{"compound": "Cs2SeCl4Br2", "space_group": "I4/mmm", "system": "under biaxial strain of +1.5% in the (001) plane", "method": "PET-OMat-S (machine-learned potential)", "energy relative to the unstrained cell [meV/atom]": 0.729, "mean in-plane stress, positive in tension [GPa]": 0.214}
{"compound": "CsRbLi4AsP", "space_group": "Pmm2", "method": "MVS", "electron effective mass [m_e]": 0.33}
{"compound": "RuAuBi2O6", "space_group": "R3", "method": "r2SCAN meta-GGA", "remark": "doubtful", "lowest optical phonon at the zone centre (negative if imaginary) [cm⁻¹]": 32.37}
{"compound": "Zr2AlO", "space_group": "P63/mmc", "method": "WC", "remark": "doubtful: it includes the strain energy of another functional's geometry", "formation energy [eV/atom]": -1.50}
{"compound": "CaAl2Se4", "space_group": "Cccm", "method": "r2SCAN meta-GGA", "formation energy [eV/atom]": -1.40}
{"compound": "MgPt2In", "space_group": "Fm-3m", "method": "SevenNet-0 (machine-learned potential)", "formation energy [eV/atom]": -0.65}
{"compound": "NaGaGeO4", "space_group": "I-4", "method": "GGA-PBEsol", "elastic Debye temperature [K]": 337.4}
{"compound": "CrAlCl6", "space_group": "R-3", "method": "HSE12s", "electron effective mass [m_e]": 2.56}
{"compound": "SrSnO2", "space_group": "Pmmn", "method": "HSE06 hybrid DFT", "calculated band gap [eV]": 1.83}
{"compound": "BaSrCuGa", "space_group": "R3m", "method": "r2SCAN meta-GGA", "formation energy [eV/atom]": -0.26}
{"compound": "TiAuIn", "space_group": "F-43m", "method": "MS0", "electron effective mass [m_e]": 0.68}
{"compound": "ScO2", "space_group": "P-1", "system": "+2% uniaxial strain along [001]", "method": "GGA-PBEsol", "remark": "without LO-TO splitting", "highest zone-center phonon [cm-1]": 1046}